decomposition of HCHO* to HCO* + H* on the (0001) surface of ruthenium precovered with ethylbenzene at 1.3 molecules per square nanometer, 1.59 nm² cell, PhEt: ethylbenzene by RPBE//rev-vdW-DF2 -> activation barrier from the adsorbed reactant 0.08 eV
PF3* dissociation to PF2* and F* on NiSi(010) with mixed Ni/Si termination (indexed with b < a < c) by optB88-vdW//rev-vdW-DF2 (remark: the same calculation in rev-vdW-DF2 missed its lab check) -> activation barrier from the adsorbed reactant 0.47 eV, energy of the transition state relative to the gas-phase reactant -0.56 eV
N2H4* dissociation to 2 NH2* on Mo(110) pre-covered with 5.3 Cl atoms/nm², A = 1.12 nm² by RPBE//rev-vdW-DF2 (remark: the layer rearranges into a higher form than its reference, and a lower one may exist) -> activation barrier from the adsorbed reactant 0.30 eV, reverse activation barrier from the separately adsorbed products 2.45 eV, energy of the transition state less that on the clean surface, both relative to the gas 0.44 eV
the reaction IrCp(CO)2* → IrCp(CO)* + CO* on Ir(111) precovered with 3.7 NH per nm², 1.61 nm² cell by rev-vdW-DF2 (remark: this method missed its lab check on clean surfaces' barriers; an adsorbate's ring lies on the surface, and has nearly left its metal; the layer has a lower arrangement that the search missed; the search may have missed a lower arrangement of the layer) -> activation barrier from the adsorbed reactant 0.46 eV